With r2SCAN, we obtain for an O vacancy near the interface of amorphous HfO2 on amorphous In2O3 (3.2 Å into the amorphous HfO2 from interface 1, at a site bonded to 3 Hf) (remark: one site in one model; shallow levels aren't counted; the defect moves or rebonds away from this site; a nearby site is lower; a lower state of another sort isn't counted; a lower structure may be missing) a stable charge state across the a-In2O3 band gap of 2 e.